We ran r2SCAN on Pd on Ti's site at the top of the slip by 1/3[-12-10] on (10-10) in Ti (space group P63/mmc) (remark: this method probably overstates the magnetism) and found that its μ(Pd) at the nearest site to the fault plane is 0.04 μ_B and its magnetic moment of the palladium atom at a site remote from the fault plane is 0.00 μ_B.